DFT results

Calculations on antipolar orthorhombic (Pbca) ZrO2 with Zn on 3.12% of the cation sites and Mo on 3.12% of the cation sites (stress-free, one quasi-random Zr30ZnMoO64 cell) with r²SCAN+rVV10 yield a unit-cell volume per cation site of 33.46 Å^3.
With r²SCAN+rVV10, we obtain for vacancy-compensated Y-doped Pca2₁ Hf0.25Zr0.75O2, Y on 12.5% of cation sites and vacancies on 3.12% of O sites (0 GPa, one Zr21Hf7Y4O62 quasirandom supercell, spatially uniform +P to −P switching, tetragonal pathway) (remark: a more distorted form of the stress-free polar phase is lower) a saddle-point volume per cation site of 34.20 Å^3 and a calculated energy gap (at the transition state) of 4.27 eV.
With r²SCAN+rVV10, we obtain for cubic zinc-blende AlN with 16.7% of the cations substituted by Ga and 16.7% by Gd (fully relaxed Al32Ga8Gd8N48 supercell, one special quasi-random structure) a unit-cell volume per cation site of 23.35 Å^3.
With r²SCAN+rVV10, we obtain for polar orthorhombic (Pca21) Hf0.75Zr0.25O2 with Gd on 12.5% of the cation sites and compensating vacancies on 3.12% of the O sites (stress-free, one quasi-random Hf21Zr7Gd4O62 cell, lowest unconstrained path found for polarization reversal in 32 formula units) (remark: 4f levels left out) a saddle-point volume per cation site of 34.20 Å^3 and a calculated energy gap (at the transition state) of 4.36 eV.
With r²SCAN+rVV10, we obtain for vacancy-compensated Tm-doped Pca2₁ Hf0.5Zr0.5O2, Tm on 6.25% of cation sites and vacancies on 1.56% of O sites (0 GPa, one Hf15Zr15Tm2O63 quasirandom supercell, spatially uniform +P to −P switching, tetragonal pathway) (remark: 4f levels left out) a saddle-point volume per cation site of 33.75 Å^3 and a calculated energy gap (at the transition state) of 4.22 eV.
Calculations on wurtzite AlN with Si on 2.08% of the cation sites and C on 2.08% of the anion sites (stress-free, one quasi-random Al47SiCN47 cell, uniform polarization reversal through the layered hexagonal structure) with r²SCAN+rVV10 yield a saddle-point volume per cation site of 19.55 Å^3, an axial ratio c/a of the saddle-point configuration of 1.297 and a calculated energy gap (at the transition state) of 3.86 eV.
With r²SCAN+rVV10, we obtain for cubic zinc-blende AlN with 4.17% of the cations substituted by Li and 8.33% by Hf (fully relaxed Al42Hf4Li2N48 supercell, one special quasi-random structure) a unit-cell volume per cation site of 21.62 Å^3.
With r²SCAN+rVV10, we obtain for polar orthorhombic (Pca21) HfO2 with Al on 3.12% of the cation sites and V on 3.12% of the cation sites (stress-free, one quasi-random Hf30AlVO64 cell, lowest unconstrained path found for polarization reversal in 32 formula units) a saddle-point volume per cation site of 33.09 Å^3 and a calculated energy gap (at the transition state) of 2.57 eV.